DFT results

The (221) surface plane of ZrNi2RuBe2 [No. 65] (spin polarisation off) was studied in r2SCAN, where its surface energy per unit area equals 2.49 J m⁻². The (101) surface of Ti3P [I-4] was studied in r2SCAN, where its surface energy per unit area equals 2.16 J m⁻². Within r2SCAN, the (10-13) surface plane of ZrTi2W2AlC4 [No. 194] is found to have a surface energy per unit area of 2.54 J m⁻². The (110) surface plane of ErReB4 [No. 55] was studied in r2SCAN, where its surface energy per unit area equals 2.78 J m⁻². The (211) surface of TaW3 [Fm-3m] was studied in r2SCAN, where its surface energy per unit area equals 3.67 J m⁻². The (111) surface of Hf4Ga2N [P4/mmm] was studied in r2SCAN, where its surface energy per unit area equals 1.69 J m⁻². The (100) surface of RbScSiO4 [I-4] was studied in r2SCAN, where its surface energy per unit area equals 1.23 J m⁻². Within r2SCAN, the (0001) surface of BaCuAlSi2S7 [P31] (remark: perhaps lowered by a distortion) is found to have a surface energy per unit area of 0.49 J m⁻². The (10-10) surface plane of Ti8Ga4N [No. 194] was studied in r2SCAN, where its surface energy per unit area equals 1.62 J m⁻². Within r2SCAN, the (10-10) surface plane of ordered Ta0.5Nb0.5N [No. 187] is found to have a surface energy per unit area of 2.98 J m⁻². Within r2SCAN, the (10-11) surface of Hf6NiAlSb [P-62c] (no spin) is found to have a surface energy per unit area of 1.96 J m⁻². Within r2SCAN, the (0001) surface of Ta3Re2CoSi2B [P-62m] is found to have a surface energy per unit area of 2.51 J m⁻². Within r2SCAN, the (311) surface of PaN [Fm-3m] is found to have a surface energy per unit area of 2.15 J m⁻². The (0001) surface of CsRb2YNb2O8 [P-3m1] was studied in r2SCAN, where its surface energy per unit area equals 0.37 J m⁻². The (0001) surface plane of CsK2YNb2O8 [No. 147] was studied in r2SCAN (remark: may be polar), where its surface energy per unit area equals 0.76 J m⁻². Within r2SCAN, the (130) surface of Sr2BeSi2O7 [C2/c] is found to have a surface energy per unit area of 1.10 J m⁻².